{"compound": "Y2NiPdO6", "space_group": "P21/c, #14", "method": "r2SCAN+U and HSE06", "highest LO frequency of the IR-active modes [1/cm]": 668}
{"compound": "LaCuSeS", "space_group": "P21/c, #14", "method": "r²SCAN", "highest LO frequency of the IR-active modes [1/cm]": 302}
{"compound": "BiGaO3", "space_group": "Cm, #8", "method": "r²SCAN", "highest LO frequency of the IR-active modes [1/cm]": 698}
{"compound": "La4O4SeS2", "space_group": "Amm2, #38", "method": "r²SCAN", "highest LO frequency of the IR-active modes [1/cm]": 515}
{"compound": "LiYb2Cl5", "space_group": "C2/c, #15", "method": "r²SCAN", "highest LO frequency of the IR-active modes [1/cm]": 340}
{"compound": "In2AlAs3", "space_group": "I-4m2, #119", "method": "r2SCAN and r2SCAN+rVV10", "highest LO frequency of the IR-active modes [1/cm]": 362}
{"compound": "Lu3AlO6", "space_group": "R-3, #148", "method": "r²SCAN", "highest LO frequency of the IR-active modes [1/cm]": 676}
{"compound": "AgInF4", "space_group": "Cmmm", "method": "r²SCAN", "remark": "has imaginary modes", "highest LO frequency of the IR-active modes [1/cm]": 572}
{"compound": "Cu4ZrTe4", "space_group": "I-42m, #121", "method": "r2SCAN and r2SCAN+rVV10", "highest LO frequency of the IR-active modes [1/cm]": 257}
{"compound": "SrLa2Se4", "space_group": "I-42d, #122", "method": "r2SCAN and r2SCAN+rVV10", "highest LO frequency of the IR-active modes [1/cm]": 210}
{"compound": "Sr3Ti2MoO9", "space_group": "C2/m", "method": "r2SCAN+U and PBEsol+U", "highest LO frequency of the IR-active modes [1/cm]": 817}
{"compound": "Ba2Zn2O2TeSe", "space_group": "P3m1", "method": "r²SCAN", "highest LO frequency of the IR-active modes [1/cm]": 586}
{"compound": "t-BaSnF4", "method": "r2SCAN and r2SCAN+rVV10", "highest LO frequency of the IR-active modes [1/cm]": 460}
{"compound": "CsSi(P2O7)F", "space_group": "P21", "method": "r²SCAN", "highest LO frequency of the IR-active modes [1/cm]": 1289}
{"compound": "K2SrCdSb2", "space_group": "Pmc21, #26", "method": "r2SCAN and r2SCAN+rVV10", "highest LO frequency of the IR-active modes [1/cm]": 168}
{"compound": "Y6PdBr10", "space_group": "P-1, #2", "method": "r2SCAN and r2SCAN+rVV10", "highest LO frequency of the IR-active modes [1/cm]": 234}
{"compound": "Sr3AsN", "space_group": "Pnma", "method": "r2SCAN and r2SCAN+rVV10", "highest LO frequency of the IR-active modes [1/cm]": 432}
{"compound": "MgSeF6", "space_group": "P21/c", "method": "r²SCAN", "highest LO frequency of the IR-active modes [1/cm]": 602}
{"compound": "BaAg2SnTeS3", "space_group": "P1", "method": "r2SCAN and r2SCAN+rVV10", "highest LO frequency of the IR-active modes [1/cm]": 364}
{"compound": "BaCaPb", "space_group": "Pnma, #62", "method": "r²SCAN", "highest LO frequency of the IR-active modes [1/cm]": 165}
{"compound": "Sr2Ca2Sb2S", "space_group": "I4/mmm, #139", "method": "r2SCAN and r2SCAN+rVV10", "highest LO frequency of the IR-active modes [1/cm]": 432}
{"compound": "NaErO2", "space_group": "C2/c, #15", "method": "r²SCAN", "highest LO frequency of the IR-active modes [1/cm]": 594}
{"compound": "BaSrBiSbO6", "space_group": "P-1, #2", "method": "r²SCAN", "highest LO frequency of the IR-active modes [1/cm]": 659}
{"compound": "SnTaV3O12", "space_group": "R3c, #161", "method": "r²SCAN", "highest LO frequency of the IR-active modes [1/cm]": 1054}